First-principles data

Calculations on MgAs2P2 (No. 14) with WC yield an energy of mixing from MgP4 and MgAs4 in the P21/c structure of 35.84 meV/atom and a median energy of the optical transitions of 3.630 eV.